Formula  Symmetry  Case  Theory  Remark  Separation of the neighboring iridium atoms pulled apart most under tensile loading to 12% strain [Å]  Separation of the neighboring iridium atoms pulled apart most under tensile loading to 15% strain [Å]  Separation of the neighboring iridium atoms pulled apart most under tensile loading to 18% strain [Å]  Separation of the neighboring iridium atoms pulled apart most under tensile loading to 21% strain [Å]
Ir  Fm-3m  in uniaxial strain normal to (110), lateral lattice held  r2SCAN  past the first instability in r2SCAN  3.044  3.125  3.207  3.288